With HSE, we obtain for RbLi2InCl6 (R-3) a calculated largest spacing between adjacent energy levels near the Fermi level of 5.413 eV and a calculated occupied-unoccupied gap of 5.413 eV.
Calculations on Sb substituting for Bi (next to 3 S and 3 Te) in Bi₂S₂Te (R3m, No. 160) (1 in 14) with r²SCAN+D3(BJ) yield a calculated largest spacing between adjacent energy levels near the Fermi level of 0.958 eV and a calculated occupied-unoccupied gap of 0.958 eV.
With OFR2, we obtain for BaSr₂AlO₄F (I4/mcm, No. 140) a calculated largest spacing between adjacent energy levels near the Fermi level of 4.626 eV and a calculated occupied-unoccupied gap of 4.626 eV.
With PBE0, we obtain for a neutral Se-on-S antisite defect (site 1 of 6) in Cd₄Hg₃S₆Se (R3m, No. 160) (42-atom cell) (remark: doubtful) a calculated largest spacing between adjacent energy levels near the Fermi level of 1.299 eV.
Calculations on a neutral Al-on-In antisite defect in InAl₃N₄ (Amm2, No. 38) (32-atom cell) with DD-r²SCANH yield a calculated largest spacing between adjacent energy levels near the Fermi level of 4.218 eV and a calculated occupied-unoccupied gap of 4.218 eV.
With HSE, we obtain for a neutral Al vacancy in InAl2NP2 (Imm2) (30-atom cell) a calculated largest spacing between adjacent energy levels near the Fermi level of 0.553 eV, a calculated occupied-unoccupied gap of 0.553 eV, a cell spin magnetic moment of 1 μB and a maximum spin magnetic moment on a single atom of 0.395 μB.
Calculations on P₂Se (P2₁/m, No. 11) with r²SCAN+D3(BJ) yield a calculated largest spacing between adjacent energy levels near the Fermi level of 0.305 eV and a calculated occupied-unoccupied gap of 0.305 eV.
With GFN1-xTB (tight binding), we obtain for WMo₃S₄Se₄ (Pmm2, No. 25) (remark: doubtful: it relaxed to a cell whose proportions differ from the given one's by over 8%) a calculated largest spacing between adjacent energy levels near the Fermi level of 1.119 eV and a calculated occupied-unoccupied gap of 1.119 eV.